DFT results

According to r2SCAN meta-GGA, the neutral N interstitial in Co<sub>3</sub>Cu<sub>2</sub> (#8) (cell size N<sub>atoms</sub> = 30) has a largest shift of a host atom of 0.149 Å.

At the r2SCAN meta-GGA level, a neutral Cu interstitial in Ge3P4 (P-43m) (28-atom cell) shows a largest shift of a host atom of 0.197 Å.

At the r2SCAN+rVV10 level, a neutral Mo interstitial in MoS<sub>2</sub>TaTe<sub>2</sub> (#6) (cell size N<sub>atoms</sub> = 24) (remark: doubtful: the cells may differ in a second way, such as a distortion that only some of them made, so their differences needn't come from the stated change) shows a largest shift of a host atom of 1.016 Å.

At the r2SCAN meta-GGA level, a neutral O interstitial in Ba2LaTaO6 (R-3) (30-atom cell) shows a largest shift of a host atom of 0.774 Å.

According to r2SCAN meta-GGA, the neutral O interstitial in AgAs<sub>4</sub>Cu<sub>3</sub>La<sub>2</sub> (#115) (cell size N<sub>atoms</sub> = 30) has a largest shift of a host atom of 0.572 Å.

At the r2SCAN+rVV10 level, a neutral Ru interstitial in ZrRuI6 (P31m) (24-atom cell) shows a largest shift of a host atom of 1.061 Å.

At the r2SCAN meta-GGA level, a neutral Ta monovacancy (site 3 of 3) in C<sub>8</sub>Hf<sub>2</sub>Mo<sub>3</sub>Ta<sub>3</sub> (#1) (cell size N<sub>atoms</sub> = 32) (remark: doubtful: the cells may differ in a second way, such as a distortion that only some of them made, so their differences needn't come from the stated change) shows a largest shift of a host atom of 0.233 Å.

At the r2SCAN meta-GGA level, a neutral Sc interstitial in Sc8C3Se3O (R-3m) (30-atom cell) (remark: doubtful: the result may have an error that comes from the set-up or the analysis) shows a largest shift of a host atom of 2.142 Å.

According to r2SCAN meta-GGA, a neutral Ni interstitial in MoNiP<sub>2</sub>Sr (#119) (cell size N<sub>atoms</sub> = 25) has a largest shift of a host atom of 1.050 Å.

At the DFT (PBEsol) level, a neutral Sr interstitial in NiO<sub>6</sub>SrTe (#149) (cell size N<sub>atoms</sub> = 27) shows a largest shift of a host atom of 0.456 Å.

At the r2SCAN meta-GGA level, a neutral Hg interstitial in CsHgAlF6 (P312) (27-atom cell) shows a largest shift of a host atom of 3.078 Å.

At the r2SCAN meta-GGA level, the neutral O interstitial in Ca<sub>2</sub>Pd<sub>6</sub>Sn (#147) (cell size N<sub>atoms</sub> = 27) shows a largest shift of a host atom of 0.159 Å.

According to r2SCAN meta-GGA, a neutral He interstitial in Sc2TeSe (P-6m2) (36-atom cell) has a largest shift of a host atom of 0.095 Å.

According to r2SCAN meta-GGA, the neutral N interstitial in BV (#62) (cell size N<sub>atoms</sub> = 32) has a largest shift of a host atom of 0.424 Å.

According to r2SCAN meta-GGA, a neutral Ga interstitial in Ga<sub>5</sub>ScZn (#123) (cell size N<sub>atoms</sub> = 28) (remark: doubtful: the result may have an error that comes from the set-up or the analysis) has a largest shift of a host atom of 2.099 Å.

At the r2SCAN+rVV10 level, the neutral F interstitial in MoSe<sub>4</sub>W (#187) (cell size N<sub>atoms</sub> = 24) shows a largest shift of a host atom of 0.356 Å.

According to r2SCAN meta-GGA, a neutral Mn interstitial in MgMnSn<sub>4</sub> (#69) (cell size N<sub>atoms</sub> = 24) has a largest shift of a host atom of 0.156 Å.

At the DFT (PBEsol) level, the neutral B interstitial in Al<sub>3</sub>Np (#221) (cell size N<sub>atoms</sub> = 32) (remark: not the ground state) shows a largest shift of a host atom of 1.219 Å.

At the r2SCAN meta-GGA level, the neutral O interstitial in InMg<sub>8</sub> (#139) (cell size N<sub>atoms</sub> = 27) shows a largest shift of a host atom of 0.070 Å.

At the r2SCAN meta-GGA level, a neutral Mg interstitial in H<sub>16</sub>Mg<sub>7</sub>Ti (#225) (cell size N<sub>atoms</sub> = 24) shows a largest shift of a host atom of 0.259 Å.

At the r2SCAN meta-GGA level, a neutral Si interstitial in CuPt<sub>3</sub>Sc<sub>2</sub>Si<sub>4</sub> (#115) (cell size N<sub>atoms</sub> = 40) shows a largest shift of a host atom of 1.818 Å.

At the r2SCAN meta-GGA level, the neutral O interstitial in GaPd<sub>2</sub>SrZn (#119) (cell size N<sub>atoms</sub> = 25) shows a largest shift of a host atom of 0.141 Å.

At the r2SCAN+rVV10 level, a neutral Cu interstitial in MgMn2Cl6 (C2/m) (36-atom cell) (remark: not the ground state) shows a largest shift of a host atom of 0.309 Å.

At the r2SCAN meta-GGA level, a neutral O interstitial in In<sub>6</sub>O<sub>12</sub>Re (#148) (cell size N<sub>atoms</sub> = 38) shows a largest shift of a host atom of 0.570 Å.